transition-state theory on rev-vdW-DF2//r2SCAN+rVV10 gives the reaction MoCl5 → MoCl4* + Cl* at a full inhibitor layer of diethyl disulfide (bound by Et2S2 → 2 C2H5S*; 2.6 per nm²) on clean molybdenum (110) surface (1.54 nm² cell, gas at 10 Pa) (remark: not checked against measurements; an upper limit; the adsorbed precursor is ionized, so this holds only at about one per cell; the inhibitors move aside, over an unknown barrier; with estimated vibrations) a common logarithm of the net per-site reaction rate in s⁻¹ at 250 °C, competition from other reactions ignored of 4.1, a common logarithm of the net per-site reaction rate in s⁻¹ at 400 °C, competition from other reactions ignored of 4.1 and a common logarithm of the net per-site reaction rate in s⁻¹ at 550 °C, competition from other reactions ignored of 4.0.
transition-state theory on HSE06-D3(BJ)//r2SCAN+rVV10 gives the reaction O-[C3H9Si]* + AlMe3 → O-AlMe2* + [C3H9Si]Me (AlMe3 = trimethylaluminium) at a full inhibitor layer of (dimethylamino)trimethylsilane (bound by SiMe3(NMe2) + H* → SiC3H9* + C2H7N; 2.8 per nm²) on OH-terminated amorphous SiO2 (4.1 OH nm⁻²) (1.45 nm² cell, gas at 10 Pa) (remark: not checked against measurements; one patch of a glass that a learned potential made; the slab has a lower form; with estimated vibrations) a common logarithm of the net per-site reaction rate in s⁻¹ at 150 °C, competition from other reactions ignored of -18.6, a common logarithm of the net per-site reaction rate in s⁻¹ at 250 °C, competition from other reactions ignored of -15.7 and a common logarithm of the net per-site reaction rate in s⁻¹ at 350 °C, competition from other reactions ignored of -13.7.
transition-state theory on rev-vdW-DF2//r2SCAN+rVV10 predicts that the reaction Hf(MeCp)2Me(OMe) → Hf(MeCp)2(OMe)* + Me* (Hf(MeCp)2Me(OMe) = methoxo(methyl)bis(methylcyclopentadienyl)hafnium) at a full inhibitor layer of butanal (bound by butanal → C4H7O* + ½ H2; 4.0 per nm²), less one molecule per cell, on clean tungsten (110) surface (1.48 nm² cell, gas at 10 Pa) (remark: not checked against measurements; from a constrained structure, not a true saddle; the inhibitors move aside, over an unknown barrier; the product can fall back, so it assumes a further step that takes 1 s; with estimated vibrations) has a common logarithm of the net per-site reaction rate in s⁻¹ at 150 °C, competition from other reactions ignored of -37.2, a common logarithm of the net per-site reaction rate in s⁻¹ at 250 °C, competition from other reactions ignored of -33.4 and a common logarithm of the net per-site reaction rate in s⁻¹ at 350 °C, competition from other reactions ignored of -30.8.
transition-state theory on ωB97M-V//r2SCAN+rVV10 gives the reaction N-H* + PCl3 → N-PCl2* + HCl on amorphous Si3N4 with 4.3 NH2 and 4.3 NH per nm² (1.16 nm² cell, gas at 10 Pa) (remark: r2SCAN+rVV10 missed its lab check on sticking probabilities; its edge-sharing tetrahedra may be unusually reactive; one patch of a glass that a learned potential made; the adsorbed by-product has given its proton to another atom; the adsorbed molecule has a nearly broken bond; the slab has a lower form) a common logarithm of the net per-site reaction rate in s⁻¹ at 150 °C, competition from other reactions ignored of 3.4, a common logarithm of the net per-site reaction rate in s⁻¹ at 250 °C, competition from other reactions ignored of 2.7, a common logarithm of the net per-site reaction rate in s⁻¹ at 350 °C, competition from other reactions ignored of 2.2 and a common logarithm of the net per-site reaction rate in s⁻¹ at 450 °C, competition from other reactions ignored of 1.9.
transition-state theory on r2SCAN+rVV10 gives the reaction Hf(NMe2)4 → HfC8H24N4(H)* (in which the surface's O-H bond parts, with what it took from the surface in brackets; Hf(NMe2)4 = tetrakis(dimethylamido)hafnium) at a full inhibitor layer of trichloro(propyl)silane (bound by Si(nPr)Cl3 + H* → SiC3H7Cl2* + HCl; 2.5 per nm²), less one molecule per cell, on amorphous HfO2 with 6.7 OH per nm² (1.19 nm² cell, gas at 10 Pa) (remark: not checked against measurements; a product has no bond to the surface, and might desorb; one patch of a glass that a learned potential made; the product can fall back, so it assumes a further step that takes 1 s; with estimated vibrations) a common logarithm of the net per-site reaction rate in s⁻¹ at 150 °C, competition from other reactions ignored of -10.6, a common logarithm of the net per-site reaction rate in s⁻¹ at 250 °C, competition from other reactions ignored of -12.6 and a common logarithm of the net per-site reaction rate in s⁻¹ at 350 °C, competition from other reactions ignored of -13.9.
transition-state theory on HSE06-D3(BJ)//r2SCAN+rVV10 predicts that the reaction [CH3O3S]* + Mo(CO)6 → [CH3O3S]Mo(CO)5* + CO at a full inhibitor layer of methanesulfonic acid (bound by MeSO3H + OH* → CH3SO3* + H2O; 3.6 per nm²) on OH-terminated amorphous Al2O3 (7.2 OH nm⁻²) (1.11 nm² cell, gas at 10 Pa) (remark: not checked against measurements; one patch of a glass that a learned potential made; the slab has a lower form; with estimated vibrations) has a common logarithm of the net per-site reaction rate in s⁻¹ at 150 °C, competition from other reactions ignored of -10.4, a common logarithm of the net per-site reaction rate in s⁻¹ at 250 °C, competition from other reactions ignored of -8.2 and a common logarithm of the net per-site reaction rate in s⁻¹ at 350 °C, competition from other reactions ignored of -6.7.
transition-state theory on optB88-vdW//r2SCAN+rVV10 predicts that the reaction toluidine → C7H8N* + H* (by N-H scission; toluidine = p-toluidine) on clean ruthenium (0001) surface (1.01 nm² cell, gas at 10 Pa) (remark: r2SCAN+rVV10 missed its lab check on sticking probabilities; assumes that the H is carried off; with estimated vibrations) has a common logarithm of the net per-site reaction rate in s⁻¹ at 150 °C, competition from other reactions ignored of 3.9, a common logarithm of the net per-site reaction rate in s⁻¹ at 250 °C, competition from other reactions ignored of 4.3, a common logarithm of the net per-site reaction rate in s⁻¹ at 350 °C, competition from other reactions ignored of 4.3 and a common logarithm of the net per-site reaction rate in s⁻¹ at 450 °C, competition from other reactions ignored of 4.3.
transition-state theory on rev-vdW-DF2//r2SCAN+rVV10 predicts that the reaction RuCp2 → C10H9Ru* + H* (by C-H scission, on the surface's metal atoms; RuCp2 = bis(cyclopentadienyl)ruthenium) at a full inhibitor layer of butylphosphonic acid (bound by BuPO3H2 → PC4H10O3* + ½ H2; 5.6 per nm²) on bare TiN(100) (1.78 nm² cell, gas at 10 Pa) (remark: not checked against measurements; a surface atom is drawn up, over an unknown barrier; from a constrained structure, not a true saddle; its electronic state is in doubt; the final products' energy is unknown; with estimated vibrations) has a common logarithm of the net per-site reaction rate in s⁻¹ at 150 °C, competition from other reactions ignored of -126.3, a common logarithm of the net per-site reaction rate in s⁻¹ at 250 °C, competition from other reactions ignored of -102.1 and a common logarithm of the net per-site reaction rate in s⁻¹ at 350 °C, competition from other reactions ignored of -85.6.